Simulation summary

Crystal; Symmetry; Method; 5d-projected electron count per Hf site in the occupied bands; Occupied Hf 5d band center relative to the Fermi level [eV]; 3d-projected electron count per Mn site in the occupied bands; Occupied Mn 3d band center relative to the Fermi level [eV]; 4s-projected electron count per Ge site in the occupied bands; Occupied Ge 4s band center relative to the Fermi level [eV]
Hf3Mn3Ge2Si; P-62m; DFT (r2SCAN); 3.2; -2.40; 5.7; -2.50; 1.3; -9.47